Within PBEsol, Ag2SiTe3 [P21/c] (remark: doubtful) is found to have a static dielectric constant κ of 16.3. cubic Li$_{6}$OTe$_{2}$ [Fm-3m] was studied in GW (G0W0@HSE06), where its calculated lowest direct band-gap energy E$_{dir}$ equals 2.594 eV. rhombohedral Cd$_{4}$SSe$_{3}$ [R3m] (-2% equibiaxial strain in (0001)) was studied in Stillinger-Weber (force field), where its lowest q = 0 optical phonon frequency ν$_{opt}$ (minus sign if imaginary) equals 51.75 1/cm. Within HSE06, rhombohedral Cd$_{4}$Se$_{3}$Te [R-3m] is found to have an E$_{form}$ of -0.54 eV atom⁻¹. trigonal HgBi$_{2}$ [P-3m1] was studied in PBEsol, where its DOS near E$_{F}$ (about ±0.4 eV) equals 0.404 states/eV per atom and its highest phonon frequency at q = 0 for the cell used in the calculation equals 102.4 1/cm. orthorhombic K$_{2}$SnBrI$_{3}$ [Immm] was studied in PBEsol, where its lowest q = 0 optical phonon frequency ν$_{opt}$ (minus sign if imaginary) equals -46.39 1/cm. Within GW (G0W0@HSE06), patronite VS4 [C2/c] is found to have a calculated VBM–CBM gap of 1.98 eV. As measured, it has a band gap of 1.0 eV (approximate). antiperovskite Mg$_{3}$NAs [Pm-3m] (under 5 GPa) was studied in PBEsol, where its V/N equals 14.2 Å³/atom.